Simulation summary

Q: What does PBE+D3(BJ) give for CaHgBr₃ (R3c) (remark: doubtful: it includes the strain energy of another functional's geometry)?
A: The formation energy is -1.44 eV per atom.